{"compound": "ordered Hf0.2Zr0.8Se2", "space_group": "I4/m", "method": "DFT-PBEsol", "mean atomic volume [Å3/atom]": 23}
{"compound": "Sn2GeO3", "space_group": "P-6m2", "method": "DFT-PBEsol", "mean atomic volume [Å3/atom]": 14}
{"compound": "Ta3Al3N8", "space_group": "R-3m", "method": "optB88-vdW", "remark": "doubtful: it includes the strain energy of another functional's geometry", "enthalpy of formation [eV per atom]": -1.5}
{"compound": "PdPtSe2S2", "space_group": "P2_1/c", "system": "(001) in-plane biaxial strain of +1.6%", "method": "DFT-PBE", "remark": "doubtful: it relaxed to a cell whose proportions differ from the given one's by over 8%", "effective mass of electrons [m₀]": 0.93}